| formula | space group | system | theory | result |
|---|---|---|---|---|
| W2NCl8 | P-1 | C_N, 1/4 substitution | rVV10 | substitution energy 1.98 eV |
| Ag5Au4(110) surface | I4/mmm | 6.1 Å thin film | EAM (force field) | surface energy 1.21 J m-2 |